Calculated properties

| compound | symmetry | theory | frequency of the highest phonon mode at Γ without the non-analytical term correction (NAC) [cm^-1] | wavenumber of the most intense Raman band in the 150–450 cm⁻¹ region [cm^-1] | Raman scattering efficiency of the strongest peak in the 150–450 cm⁻¹ range [10⁻⁹ per cm and steradian] | total Raman scattering efficiency in the 150–450 cm⁻¹ range (excluding LO modes) [10⁻⁹ per cm and steradian] | integrated intensity of the strongest Raman peak between 150 and 450 cm⁻¹ relative to the total above 50 cm⁻¹ (LO modes excluded) [%] |
|---|---|---|---|---|---|---|---|
| KICl | I4/mmm | r2SCAN+rVV10 | 205 | 165 | 2251.7 | 2567.1 | 62 |